Calculated properties

1. As2FeP2Ru3Y2 in C2, No. 5: r2SCAN average distance between Ru and its 4 nearest neighbours 2.365 Å, average distance between Fe and its 4 nearest neighbours 2.294 Å
2. As2Fe3P2RuY2 in C2, No. 5: r2SCAN average distance between Ru and its 4 nearest neighbours 2.331 Å, average distance between Fe and its 4 nearest neighbours 2.259 Å